- the reaction SiH3N(CH3)2* → SiH2N(CH3)2* + H* on Si-terminated MnP-type RhSi(011) (axes b < a < c) precovered with 10.1 F per nm², 1.58 nm² cell: optB88-vdW//rev-vdW-DF2 (remark: the same calculation in rev-vdW-DF2 missed its lab check on clean surfaces' barriers; the layer has a lower arrangement that the search missed; the surface itself rearranges; counts from the reactant's rearranged layer; may include a further rebuilding of the surface; it binds differently on the clean surface) TS energy shift, covered minus clean surface, gas-referenced 0.78 eV
- amorphous Ga-Zn-O with Ga:Zn = 1:5, O atom (bonded to 1 Ga and 2 Zn; 2.86 Å from the defect) at an O vacancy (charge 0; the missing O was bonded to 1 Ga and 2 Zn; nearest metals Ga at 1.5 Å, Zn at 1.5 Å, Zn at 2.2 Å, Zn at 3.2 Å and Zn at 3.6 Å): HSE06 on r2SCAN geometries (remark: such values missed their lab check; a learned potential made the glass) ¹⁷O QCC (C_Q) 4.64 MHz
- SiH3CH3* → SiH2CH3* + H* over Si-terminated NiSi2(111) in the presence of 5.2 CH3 per nm², 1.15 nm² surface supercell: optB88-vdW//rev-vdW-DF2 (remark: the same calculation in rev-vdW-DF2 missed its lab check on clean surfaces' barriers) reaction barrier measured from the adsorbed reactant 0.97 eV, reverse barrier height, Eb,rev, from products at infinite separation on the surface 1.39 eV, TS energy vs. gas-phase reactant 0.60 eV, TS energy shift, covered minus clean surface, gas-referenced 0.13 eV
- the first transition state in the aqueous cleavage of the Hf-O bond of Hf(OH)F2-OHf(OH)3 (a cluster model of HfO2) by HF, 3 further explicit waters, etchant at 1 mol/L, a path on which the metal first binds the new group; at this point: Hf-F forms and H transfer: ωB97M-V/SMD//B3LYP-D4 WBI(Hf–O_leaving) 0.47, IAO charge on the central Hf atom 1.88 e, IAO atomic charge on the departing O atom -0.82 e, Wiberg index of the developing Hf···F bond 0.04
- cuprite (Cu2O), Mg at the Cu position, total spin moment of 0 μB in the +1 charge state and 1 μB in the 0 charge state: HSE (remark: it has rearranged away from the named sites; such values missed their lab check) 0 K emission peak width (FWHM) for capture of a CBM electron by the +1 charge state 0.13 eV, photoluminescence linewidth at 0 K for recombination of a valence-band hole with the defect in charge state 0 0.16 eV
- antipolar orthorhombic (Pbca) ZrO2 with Mg on 6.25% of the cation sites and compensating vacancies on 3.12% of the O sites, clamped to the polar phase's (001) plane at 0% biaxial strain, in its own lowest orientation, one quasi-random Zr30Mg2O62 cell: HSE06 on r2SCAN+rVV10 geometries (remark: not checked against measurements) computed VBM–CBM gap (counting any defect levels) 5.2 eV
- beta-Ga2O3, C at the O position neighboring Sn at the Ga position, global-minimum configuration found for each charge state: DD-r2SCAN (remark: not checked against measurements) relaxation volume (charge state +1, electron reservoir at the VBM) 11.1 Å^3, trace of the relaxation volume tensor for q = +1, EF at the CBM 18.3 Å^3, strain derivative of the defect formation energy, dE_f/dε, for biaxial tension in the (001) plane, q = +1, EF at the VBM -359 meV/%, dE_f/dε (uniaxial stress ∥ [100], tensile ε > 0, q = +1, EF = E_VBM) -140 meV/%
- bare θ-TaN(0001), ending in Ta, C atom (in C3H7O; bonded to 3 H and C; one of 2 alike) of reacted iPrOH (split into C3H7O (on Ta) and H (on Ta)), coverage 1.12 × 10¹⁴ cm⁻²: r2SCAN on r2SCAN+rVV10 geometries (remark: the surface is metastable, as it has a lower form; other products may be lower) ground-state q_Bader(C) -0.05 e, q_Bader(C) with the core hole (hole charge included) -1.17 e, extra electrons in the adsorbate's Bader volumes with the core hole relative to the ground state (overestimate of charge transfer) 0.35
- reactant complex of the gas-phase oxidative addition Ru(acac)2(CO) + HI → RuH(acac)2I(CO), singlet; acac: acetylacetonate: PBE0-D3(BJ)//ωB97X-D3(BJ) (remark: not checked against measurements) relative enthalpy ΔH at 298 K (isolated reactants taken as zero) -45.6 kJ mol⁻¹
- chlorinated α-Al2O3 (0001), terminal Cl at 5.1 nm⁻², bridging OH at 5.1 nm⁻², C atom (in C2H5Zn; bonded to 2 H, C and Zn) of the adsorbed product of the step O-H* + ZnEt2 → O-ZnEt* + C2H6, coverage 0.73 × 10¹⁴ cm⁻²: HSE06 ΔSCF on r2SCAN+rVV10 geometries (remark: not checked against measurements; the product may have lower forms) ΔBE(C 1s) relative to C bonded to 2 H, C and Zn in gaseous ZnEt2 0.10 eV
- formation of H2SO4 and SiH2(OH)(OGeH3) from S(O)2(OH)(OOH) and SiH2(OH)(GeH3) in aqueous solution, 1 M undissociated species in pure water, implicit solvent only: PBE0-D3(BJ)/SMD//B3LYP-D4 (remark: checked against only a few measurements) change in Gibbs energy on reaction at 25 °C -461.8 kJ mol⁻¹
- atomic O on the Ni-terminated δ-Ni2Si(100) surface, axes b < a < c, 1.9 O atoms/nm², most stable site: rev-vdW-DF2 frequency ν of the softest of the three localized O modes with the host held fixed 136 cm-1, ν_mid(O) (middle of 3 modes, fixed host) 438 cm-1, vibrational wavenumber of O in the frozen host (highest of its three modes) 683 cm-1
- Mo (Im-3m), cleavage fracture on a (100) plane decorated with Al_Mo substitutional defects, Al coverage 2.52 atoms nm⁻² or 1 per 4 primitive 1×1 cells, no net cell charge, cleavage through a 1.58 Å interlayer gap: RPBE on rescaled r2SCAN geometries (remark: not checked against measurements; may be of another magnetic state) change in the work of rigid separation from the pure host value, per aluminum atom -1.38 eV, critical stress σc for rigid cleavage, estimated at the r²SCAN peak-stress opening 35.4 GPa, relative change in cohesive strength vs. the pure crystal (estimated at the r2SCAN peak-stress separation) -4.8 %
- α-cristobalite SiO2(101) with 4.9 single silanols per nm², etch step (*O)SiF3 + HF(g) + NH3(g) → *OH + NH3(g) + SiF4(g) (HF breaking the last Si-O back bond, with NH3 as the proton's relay; once the site has reacted with 2 HF), 1.63 nm² cell: r2SCAN+rVV10 (remark: this method missed its lab check on barriers; a higher saddle may lie on the way; a lower path may exist) activation energy Ea, referenced to the adsorbed state 0.96 eV, apparent activation barrier relative to the separated reactants -0.99 eV, reverse barrier height referenced to an intermediate 0.52 eV, overall barrier height with desorption, max(Ej − Ei) for state j after state i 1.79 eV
- amorphous In-Zn-O with In:Zn = 5:1, O atom (bonded to 4 In at 2.08 to 2.27 Å), defect-free quenched configuration #4: r2SCAN with semicore states (remark: such values missed their lab check; a learned potential made the glass) ¹⁷O QCC (C_Q) -1.97 MHz
- amorphous multicomponent oxide with In, Ga and Zn cations in a mole ratio of 3:2:1, In atom (bonded to 6 O; 3.88 Å from the defect) at interstitial H (charge -1; as H on metal; nearest metals Ga at 1.6 Å, In at 2.3 Å, Zn at 2.7 Å, In at 2.8 Å and In at 3.3 Å): r²SCAN (remark: not checked against measurements; a learned potential made the glass; usually not the lowest form at this charge; without the cell's charged background, about 0.2 eV higher per unit of positive charge; with the core hole its sign may differ) In 1s binding energy shift in the initial-state approximation, relative to the In mean in the pristine film 0.29 eV, ΔEB(In 1s, initial state) with respect to the same site in the defect-free cell -0.02 eV